Calculations on PtZn6Ga12 in R-3, rhombohedral with r2SCAN yield a σ_abs/V for a small spherical nanoparticle in water at λ = 400–700 nm of 7.1 μm²/μm³ and a σ_abs/V for a small spherical nanoparticle in water at λ = 700–1350 nm of 2.0 μm²/μm³. With r2SCAN, we obtain for Y2MgNi4Ga3 in P-4m2, tetragonal an average QTAIM atomic volume of Y of 15.6 Å³, an average QTAIM atomic volume of Mg of 5.9 Å³, an average QTAIM atomic volume of Ni of 18.4 Å³ and an average QTAIM atomic volume of Ga of 18.0 Å³. Calculations on antimony(III) phosphate in Pnma, orthorhombic with r²SCAN+rVV10 shifted to the HSE06 gap yield a direct-transition absorption onset at α = 1 × 10⁴ cm⁻¹ of 5.47 eV, a calculated absorption threshold measured from the band-gap energy of 0.36 eV, a direct-transition absorption onset at α = 10 × 10⁴ cm⁻¹ of 5.56 eV, an α_dir(589 nm) of 0.00 per μm and a η_max of an ideal 0.5 μm thick solar cell (direct transitions only) of 0.0 %. With r2SCAN, we obtain for CrNiP in Pnma, orthorhombic a shear modulus G of 98.1 GPa, an E of 247 GPa, a ν of 0.26, a crystal density of 6.62 g/cm³, a bulk modulus of elasticity of 171 GPa and a universal anisotropy factor AU of 0.10.